Cs2NbAt2Br4 [I4/mmm, tetragonal] was studied in r2SCAN+rVV10, where its width of the fully spin-polarized energy window below the VBM equals 1.06 eV and its absolute difference between majority- and minority-spin CBM energies equals 0.49 eV. Within r²SCAN, AgScCr2O8 [I-4m2, tetragonal] is found to have a root-mean-square displacement of Ag along one axis at 298 K of 0.099 Å, a root-mean-square displacement of Sc along one axis at 298 K of 0.086 Å, a root-mean-square displacement of Cr along one axis at 298 K of 0.083 Å and a root-mean-square displacement of O along one axis at 298 K of 0.119 Å. Within HSE06, a V_As center in BiAsSe3 [P21/m, monoclinic] (remark: By its imaginary polar vibration the perfect crystal would distort at 0 K, and these numbers are for the undistorted form) is found to have a (1+/3-) thermodynamic transition level above the valence band edge of 0.36 eV and a (1+/3-) thermodynamic transition level below the conduction band edge of 0.38 eV. amorphous Sb23Si6Se63.9S7.1 was studied in a learned potential (remark: the network and its density may be an artifact of the potential), where its mean coordination number (MCN) equals 2.411.